Simulation summary

With r2SCAN+rVV10 shifted to the HSE06 gap, we obtain for monoclinic Ba2PaBr8 [C2/m, no. 12] an energy at which direct absorption first reaches 1 per micrometre of 4.49 eV, a calculated E_onset − Eg of 1.31 eV, an energy at which direct absorption first reaches 10 per micrometre of 5.78 eV, an absorption coefficient at 589 nm from direct transitions of 0.00 per μm and a maximum theoretical PV efficiency for a 0.5-micrometer-thick absorber (direct absorption only) of 0.1 %.